DFT results

We ran transition-state theory on ωB97M-V//r2SCAN+rVV10 on the reaction O-[C5H15N2Si]* + Hf(NMe2)4 → O-Hf(NMe2)3* + [C5H15N2Si]NMe2 (Hf(NMe2)4 = tetrakis(dimethylamido)hafnium) at a full inhibitor layer of tris(dimethylamino)(methyl)silane (bound by SiMe(NMe2)3 + H* → SiC5H15N2* + C2H7N; 1.4 per nm²) on a-SiO₂ slab with 4.1 surface OH per nm² (1.45 nm² slab cell, gas phase at 10 Pa) (remark: not checked against measurements; from a constrained structure, not a true saddle; one patch of a glass that a learned potential made; the separated products may be too high; the slab has a lower form; the true top may be higher; with estimated vibrations) and found that its log10 of the net rate per site in s⁻¹, ignoring competing reactions (150 °C) is -11.5, its log10 of the net rate per site in s⁻¹, ignoring competing reactions (250 °C) is -10.4 and its log10 of the net rate per site in s⁻¹, ignoring competing reactions (350 °C) is -9.6.